We ran r2SCAN on Sr3ScInSb4 [P2/m] and found that its net magnetization is 0.00 Bohr magnetons per atom.
We ran r2SCAN on Y2MoN4 [Fd-3m] and found that its net magnetization is 0.00 Bohr magnetons per atom.
We ran r2SCAN+U on Li10MnO6 [Pc] and found that its net magnetization is 0.00 Bohr magnetons per atom.
We ran r2SCAN on Fe3Ni24AlSi4 [Pm-3m] and found that its net magnetization is 0.60 Bohr magnetons per atom.